Simulation summary

Task: estimate the r²SCAN result for In3Ag3Y2Ca [Amm2].
Answer: states at the Fermi level per eV per atom of its element (Ca 3d) 0.44, states at the Fermi level per eV per atom of its element (Y 4d) 0.82, states at the Fermi level per eV per atom of its element (Ag 4d) 0.046, states at the Fermi level per eV per atom of its element (In 5s) 0.037 and states at the Fermi level per eV per atom of its element (In 5p) 0.44

Q: What does r²SCAN give for Mo2NbTi [Fm-3m]?
A: The states at the Fermi level per eV per atom of its element (Ti 3d) is 1.10, the states at the Fermi level per eV per atom of its element (Nb 4d) is 0.55 and the states at the Fermi level per eV per atom of its element (Mo 4d) is 1.13.

Task: estimate the r²SCAN result for Zn2RuLa [C2/c].
Answer: states at the Fermi level per eV per atom of its element (La 5d) 0.69, states at the Fermi level per eV per atom of its element (La 4f) 0.087, states at the Fermi level per eV per atom of its element (Ru 4d) 0.52 and states at the Fermi level per eV per atom of its element (Zn 3d) 0.010

Task: estimate the r²SCAN result for ZnY2Si3 [Imm2].
Answer: states at the Fermi level per eV per atom of its element (Y 4d) 0.31, states at the Fermi level per eV per atom of its element (Zn 3d) 0.007 and states at the Fermi level per eV per atom of its element (Si 3p) 0.086

Task: estimate the r²SCAN result for Y3Au2Ge4 [C2/m].
Answer: states at the Fermi level per eV per atom of its element (Y 4d) 0.79, states at the Fermi level per eV per atom of its element (Au 5d) 0.072, states at the Fermi level per eV per atom of its element (Ge 4s) 0.020 and states at the Fermi level per eV per atom of its element (Ge 4p) 0.14

Q: What does r²SCAN give for Ba5SrPt3 [P2/m]?
A: The states at the Fermi level per eV per atom of its element (Ba 5d) is 0.31, the states at the Fermi level per eV per atom of its element (Sr 4d) is 0.28 and the states at the Fermi level per eV per atom of its element (Pt 5d) is 0.033.

Task: estimate the r²SCAN result for ZrPu3Na4S8 [R-3m].
Answer: states at the Fermi level per eV per atom of its element (Pu 6d) 0.29, states at the Fermi level per eV per atom of its element (Pu 5f) 1.88, states at the Fermi level per eV per atom of its element (Zr 4d) 0.96 and states at the Fermi level per eV per atom of its element (S 3p) 0.049

Task: estimate the r²SCAN result for Al2Zn2Sr [I4/mmm].
Answer: states at the Fermi level per eV per atom of its element (Sr 4d) 0.48, states at the Fermi level per eV per atom of its element (Zn 3d) 0.010 and states at the Fermi level per eV per atom of its element (Al 3p) 0.38

Q: What does r²SCAN give for Hf2MnCaN4 [Cmcm]?
A: The states at the Fermi level per eV per atom of its element (Ca 3d) is 0.018, the states at the Fermi level per eV per atom of its element (Mn 3d) is 0.15, the states at the Fermi level per eV per atom of its element (Hf 5d) is 0.024 and the states at the Fermi level per eV per atom of its element (N 2p) is 0.035.

Q: What does r²SCAN give for RuRhZnSi [F-43m]?
A: The states at the Fermi level per eV per atom of its element (Ru 4d) is 0.46, the states at the Fermi level per eV per atom of its element (Rh 4d) is 0.24, the states at the Fermi level per eV per atom of its element (Zn 3d) is 0.018 and the states at the Fermi level per eV per atom of its element (Si 3p) is 0.11.

Q: What does r²SCAN give for Zr2ScN3 [P-3m1]?
A: The states at the Fermi level per eV per atom of its element (Sc 3d) is 0.30, the states at the Fermi level per eV per atom of its element (Zr 4d) is 0.48 and the states at the Fermi level per eV per atom of its element (N 2p) is 0.085.

Task: estimate the r²SCAN result for La4CoInBi [Cmcm].
Answer: states at the Fermi level per eV per atom of its element (La 5d) 0.58, states at the Fermi level per eV per atom of its element (La 4f) 0.086, states at the Fermi level per eV per atom of its element (Co 3d) 0.30, states at the Fermi level per eV per atom of its element (In 5s) 0.030, states at the Fermi level per eV per atom of its element (In 5p) 1.09 and states at the Fermi level per eV per atom of its element (Bi 6s) 0.006

Task: estimate the r²SCAN result for CaIrGa4 [Cmcm].
Answer: states at the Fermi level per eV per atom of its element (Ca 3d) 0.30, states at the Fermi level per eV per atom of its element (Ir 5d) 0.39, states at the Fermi level per eV per atom of its element (Ga 4s) 0.047 and states at the Fermi level per eV per atom of its element (Ga 4p) 0.29

Task: estimate the r²SCAN result for AlInCu2Rh2Ti2 [P-4m2].
Answer: states at the Fermi level per eV per atom of its element (Ti 3d) 1.60, states at the Fermi level per eV per atom of its element (Rh 4d) 0.46, states at the Fermi level per eV per atom of its element (Cu 3d) 0.28, states at the Fermi level per eV per atom of its element (In 5s) 0.025, states at the Fermi level per eV per atom of its element (In 5p) 0.44 and states at the Fermi level per eV per atom of its element (Al 3p) 0.46

Q: What does r²SCAN give for Fe2Mn2Ti2GeSi [P-4m2]?
A: The states at the Fermi level per eV per atom of its element (Ti 3d) is 0.46, the states at the Fermi level per eV per atom of its element (Mn 3d) is 0.66, the states at the Fermi level per eV per atom of its element (Fe 3d) is 0.63, the states at the Fermi level per eV per atom of its element (Ge 4s) is 0.028, the states at the Fermi level per eV per atom of its element (Ge 4p) is 0.14 and the states at the Fermi level per eV per atom of its element (Si 3p) is 0.19.

Task: estimate the r²SCAN result for La2Pd2GeBi [P-6m2].
Answer: states at the Fermi level per eV per atom of its element (La 5d) 0.51, states at the Fermi level per eV per atom of its element (La 4f) 0.075, states at the Fermi level per eV per atom of its element (Pd 4d) 0.33, states at the Fermi level per eV per atom of its element (Ge 4s) 0.008, states at the Fermi level per eV per atom of its element (Ge 4p) 1.06 and states at the Fermi level per eV per atom of its element (Bi 6s) 0.011

Q: What does r²SCAN give for GaNiMgSc [F-43m]?
A: The states at the Fermi level per eV per atom of its element (Sc 3d) is 0.84, the states at the Fermi level per eV per atom of its element (Ni 3d) is 0.75, the states at the Fermi level per eV per atom of its element (Ga 4s) is 0.034 and the states at the Fermi level per eV per atom of its element (Ga 4p) is 0.39.

Task: estimate the r²SCAN+rVV10 result for Rb2Sc2Bi2S [I4/mmm].
Answer: states at the Fermi level per eV per atom of its element (Sc 3d) 0.13, states at the Fermi level per eV per atom of its element (Bi 6s) 0.005, states at the Fermi level per eV per atom of its element (Bi 6p) 0.47 and states at the Fermi level per eV per atom of its element (S 3p) 0.066

Q: What does r²SCAN give for AlIn3Y5 [P6_3/mcm]?
A: The states at the Fermi level per eV per atom of its element (Y 4d) is 0.75, the states at the Fermi level per eV per atom of its element (In 5s) is 0.018, the states at the Fermi level per eV per atom of its element (In 5p) is 0.32 and the states at the Fermi level per eV per atom of its element (Al 3p) is 0.29.

Task: estimate the r²SCAN result for RhHf4N2 [Cmcm].
Answer: states at the Fermi level per eV per atom of its element (Hf 5d) 0.45, states at the Fermi level per eV per atom of its element (Rh 4d) 0.49 and states at the Fermi level per eV per atom of its element (N 2p) 0.069

Q: What does r²SCAN give for BiAu3Pd4 [I4/mmm]?
A: The states at the Fermi level per eV per atom of its element (Pd 4d) is 0.32, the states at the Fermi level per eV per atom of its element (Au 5d) is 0.11, the states at the Fermi level per eV per atom of its element (Bi 6s) is 0.14 and the states at the Fermi level per eV per atom of its element (Bi 6p) is 0.48.

Q: What does r²SCAN give for Cu4Al3 [R-3]?
A: The states at the Fermi level per eV per atom of its element (Cu 3d) is 0.039 and the states at the Fermi level per eV per atom of its element (Al 3p) is 0.17.

Task: estimate the r²SCAN result for GaRh4MgSc2 [R-3m].
Answer: states at the Fermi level per eV per atom of its element (Sc 3d) 0.32, states at the Fermi level per eV per atom of its element (Rh 4d) 0.27, states at the Fermi level per eV per atom of its element (Ga 4s) 0.057 and states at the Fermi level per eV per atom of its element (Ga 4p) 0.36

Task: estimate the r²SCAN result for Ga3V [I4/mmm].
Answer: states at the Fermi level per eV per atom of its element (V 3d) 0.67, states at the Fermi level per eV per atom of its element (Ga 4s) 0.001 and states at the Fermi level per eV per atom of its element (Ga 4p) 0.018

Q: What does r²SCAN give for MnZr2B2 [P4/mbm]?
A: The states at the Fermi level per eV per atom of its element (Zr 4d) is 0.81, the states at the Fermi level per eV per atom of its element (Mn 3d) is 1.29 and the states at the Fermi level per eV per atom of its element (B 2p) is 0.19.

Q: What does r²SCAN give for Mn2La3N5 [Immm]?
A: The states at the Fermi level per eV per atom of its element (La 5d) is 0.12, the states at the Fermi level per eV per atom of its element (La 4f) is 0.032, the states at the Fermi level per eV per atom of its element (Mn 3d) is 0.21 and the states at the Fermi level per eV per atom of its element (N 2p) is 0.15.

Task: estimate the r²SCAN result for Ca2LuSe3 [P-3m1].
Answer: states at the Fermi level per eV per atom of its element (Ca 3d) 0.19, states at the Fermi level per eV per atom of its element (Lu 5d) 0.74, states at the Fermi level per eV per atom of its element (Lu 4f) 0.001 and states at the Fermi level per eV per atom of its element (Se 4p) 0.035

Task: estimate the r²SCAN result for WMoRh4 [C2/m].
Answer: states at the Fermi level per eV per atom of its element (W 5d) 0.69, states at the Fermi level per eV per atom of its element (Mo 4d) 0.85 and states at the Fermi level per eV per atom of its element (Rh 4d) 1.00

Task: estimate the r²SCAN result for ErPt2Si [Pnma].
Answer: states at the Fermi level per eV per atom of its element (Er 5d) 0.45, states at the Fermi level per eV per atom of its element (Pt 5d) 0.16 and states at the Fermi level per eV per atom of its element (Si 3p) 0.26

Q: What does r²SCAN give for quaternary Heusler MnCoNiSn [F-43m]?
A: The states at the Fermi level per eV per atom of its element (Mn 3d) is 0.14, the states at the Fermi level per eV per atom of its element (Co 3d) is 0.12, the states at the Fermi level per eV per atom of its element (Ni 3d) is 0.24, the states at the Fermi level per eV per atom of its element (Sn 5s) is 0.034 and the states at the Fermi level per eV per atom of its element (Sn 5p) is 0.21.

Q: What does r²SCAN+rVV10 give for Tl7Sb2 [Im-3m]?
A: The states at the Fermi level per eV per atom of its element (Tl 6s) is 0.082, the states at the Fermi level per eV per atom of its element (Tl 6p) is 0.25, the states at the Fermi level per eV per atom of its element (Sb 5s) is 0.066 and the states at the Fermi level per eV per atom of its element (Sb 5p) is 0.46.

Q: What does r²SCAN give for SnGa4Zn [C2/m]?
A: The states at the Fermi level per eV per atom of its element (Zn 3d) is 0.013, the states at the Fermi level per eV per atom of its element (Ga 4s) is 0.087, the states at the Fermi level per eV per atom of its element (Ga 4p) is 0.31, the states at the Fermi level per eV per atom of its element (Sn 5s) is 0.086 and the states at the Fermi level per eV per atom of its element (Sn 5p) is 0.38.